DFT results

Compound & Symmetry & System & Functional & Result \\
\hline
FePtCu2 & P4mm & on the lattice of FeNiCu2 & TM & average DOS within approximately ±0.2 eV of the Fermi level 0.584 states/eV per atom; avg. Fermi velocity v$_{F}$ 4.890 10⁵ m/s; near-E$_{F}$ spin polarization -35.52 %; largest local spin magnetic moment μ$_{spin}$ 2.563 Bohr magnetons \\
cubic Hf$_{3}$N$_{4}$ & I-43d & - & PET-OMat-S (machine-learned potential) & lattice thermal conductivity at 300 K, averaged over x, y and z 7.633 W/mK; mean phonon thermal conductivity κ$_{ph}$ at 300 K, excluding phonon-isotope scattering 7.668 W/mK \\